Calculated properties

crystal  space group  method  energy spacing of the two uppermost valence bands [eV]
K$_2$Cr$_2$O$_7$  No. 2  DFT (r2SCAN)  0.00
C$_5$H$_4$O$_3$N$_2$  No. 36  r2SCAN+rVV10  0.00
Zr2FeNiSb2  I-42d  DFT (r2SCAN)  0.00
TlGaF$_4$  No. 15  DFT (r2SCAN)  0.05
RbAcNb2O7  P4/mmm  DFT (r2SCAN)  0.00
NH$_4$TcO$_4$  No. 88  r2SCAN+rVV10  0.00
Ge2ON2  Cmc21  DFT (r2SCAN)  0.09
Na$_2$SnSi$_2$O$_7$  No. 2  DFT (r2SCAN)  0.04
NaNb$_{13}$O$_{33}$  No. 12  DFT (r2SCAN)  0.29
K$_2$LiIrH$_6$  No. 164  DFT (r2SCAN)  0.00
C14H11IN2S  P-1  r2SCAN+rVV10  0.12
CaSn$_2$N$_2$  No. 166  r2SCAN+rVV10  1.04
Mg$_2$ScTaO$_6$  No. 146  DFT (r2SCAN)  0.00
NaCuTe  No. 129  DFT (r2SCAN)  0.00
CsNaOsO4  I-4  DFT (r2SCAN)  2.10
wurtzite BAs  No. 186  DFT (r2SCAN)  0.00